Computed values

LAK run on germanium selenide (GeSe), ultrathin sheet, +1.6% uniaxial strain in its plane, at right angles to a shortest lattice vector (remark: doubtful) finished: EA = 3.68 eV
DFT (PBE) run on TiCo2MnO6 in R3 (remark: doubtful: it includes the strain energy of another functional's geometry) finished: formation energy = -1.71 eV atom⁻¹
DFT (PBE) run on Ag3NO4 in P-43n (remark: doubtful) finished: formation energy = 0.07 eV atom⁻¹
AM05 run on TiAl3-type TaPd3 finished: density of states within about 0.2 eV of the Fermi energy = 0.351 states/eV per atom, mean magnitude of the group velocity on the Fermi surface = 5.366 10⁵ m/s
PET-OMat-S (machine-learned potential) run on Al2W in I4/mmm finished: formation energy = 0.01 eV atom⁻¹
vdW-DF2 run on Ga3InSe3S in P3m1, +3% uniaxial strain along [1-100] finished: elastic strain energy = 4.480 meV atom⁻¹, σ_uniaxial (tensile > 0) = 1.598 GPa
AM05 run on BaAg2ZrTe4 in Cmm2, -0.5% uniaxial strain along [010] finished: theoretical minimum direct band gap = 1.521 eV
DFT (PBEsol) run on LiMg7 in P-6m2, -1% biaxial strain in the (0001) plane finished: out-of-plane strain normal to (0001) = 0.496 %
HSE06@PBE run on Al4PAs2Sb in Pmm2, +0.5% uniaxial strain along [001] finished: theoretical E_gap = 1.54 eV
DFT (PBE) run on AgNaIBr in R3m (remark: doubtful; without LO-TO splitting) finished: highest phonon wavenumber at q = 0 (without LO–TO splitting) = 182 cm^-1
MACE-MPA-0 (machine-learned potential) run on goethite (HFeO2) in Pnma, +1.5% uniaxial strain along [100] finished: elastic strain energy = 1.124 meV atom⁻¹, σ_uniaxial (tensile > 0) = 2.620 GPa
SevenNet-0 (machine-learned potential) run on Al3AgLa in I4mm finished: V/N = 21.3 Å³/atom